DFT results

[PBE0-D3(BJ)/SMD//B3LYP-D4 with no outer waters and a literature proton hydration energy] loss of H⁺ from [Mn(H₃SiO₄)(H₂O)₅]⁺ to give [Mn(H₃SiO₄)(OH)(H₂O)₄] in water, ligand, in any protonation state: silicate (remark: the same calculation in ωB97M-V/SMD missed its lab check; the method's mean absolute error on like measurements is 4.1 log units): dissociation constant (pKa, 25 °C) = 12.2